First-principles data

PBEsol gives Bi diffusion along the Σ11 [1-10] symmetric tilt boundary with a (113) boundary plane in fcc Ir (remark: the same calculation in r2SCAN missed its lab check) an E_m of the substitutional Bi–Ir vacancy pair along [1-10] of 2.79 eV and an E_m of the substitutional Bi–Ir vacancy pair along [33-2] of 3.69 eV.